Simulation summary

Compound  Space group  System  Theory  Remark  Result
ordered Mg0.25Zn0.75O (100)  I4/mmm, tetragonal  d_slab = 6.4 Å  PBEsol  -  surface formation energy 0.82 J m⁻²
CsInBr3 (010)  P-1, triclinic  d_slab = 15.0 Å  r2SCAN  -  conduction band minimum below the vacuum level 2.80 eV
CaAgF3  R3c, rhombohedral  neutral Ag_Ca defect, pure-element reservoirs, 30-atom supercell  r2SCAN+rVV10  doubtful: it includes the strain energy of another functional's geometry  formation enthalpy 8.77 eV
Pt2B  -  (10-11)-oriented film, roughly 10 Å in thickness, outermost Pt sites occupied by Pd  HSE06  -  work function φ 5.05 eV
Pt3Au (110)  Pmmm, orthorhombic  d_slab = 11.4 Å  PBEsol  -  work function φ 5.74 eV
Mg2In7 (10-11)  P-31m, trigonal  d_slab = 8.4 Å  r2SCAN  doubtful  DOS within ~0.2 eV of EF 0.386 states/eV per atom
AlB2-type HfB2  P6/mmm, hexagonal  Li_Hf defect, 1/8 substitution  r2SCAN+rVV10  -  DOS within ~0.4 eV of EF 0.127 states/eV per atom
Co2PtSi2  -  (100)-oriented film, with a thickness of about 13 Å, orientation given in the ordered crystal's own axes  HSE06  -  DOS within ~0.2 eV of EF 0.472 states/eV per atom